BaMg2Bi2 (space group P-3m1), +3% biaxial strain in the (0001) plane
functional: PET-OMAD-S+D3(BJ) (machine-learned potential)
strain energy Es: 11.88 meV per atom
⟨σ∥⟩ (tension positive): 1.878 GPa

VTaCN (space group P31m, #157), uniaxial [112̄0] strain of -0.75%
functional: PET-OMat-S (machine-learned potential)
strain energy Es: 0.914 meV per atom
axial stress under uniaxial loading (tensile positive): -3.944 GPa

wurtzite indium arsenide, biaxially strained by +0.5% in the (0001) plane
functional: GFN1-xTB (tight binding)
strain energy Es: 0.399 meV per atom
⟨σ∥⟩ (tension positive): 0.444 GPa

Sn₃Si₄Ge₇ (space group R3m, #160), biaxially strained by +1.5% in the (0001) plane
functional: DFT-r2SCAN
strain energy Es: 5.180 meV per atom
⟨σ∥⟩ (tension positive): 2.221 GPa

AlGaNP (space group Pmm2, #25), biaxially strained by -0.5% in the (010) plane
functional: MACE-MPA-0 (machine-learned potential)
strain energy Es: 0.431 meV per atom
⟨σ∥⟩ (tension positive): -0.895 GPa

LiBiPb₂O₆ (lithium bismuth lead oxide) (space group R3, #146), (0001)-plane biaxial strain: -1.5%, cell clamped out of plane
functional: vdW-DF-C09
strain energy Es: 4.646 meV per atom
⟨σ∥⟩ (tension positive): -3.621 GPa

Cu₁₅Al₄ intermetallic (space group P4/mmm, #123), biaxially strained by -1% in the (001) plane
functional: EAM (force field)
strain energy Es: 0.969 meV per atom
⟨σ∥⟩ (tension positive): -1.279 GPa

rock-salt scandium nitride, (001)-plane biaxial strain: +2%, cell clamped out of plane
functional: SevenNet-l3i5 (machine-learned potential)
strain energy Es: 12.73 meV per atom
⟨σ∥⟩ (tension positive): 8.354 GPa